## TaMn₃C (Pm3̄m, #221)
r2SCAN meta-GGA results
bulk elastic modulus: 211 GPa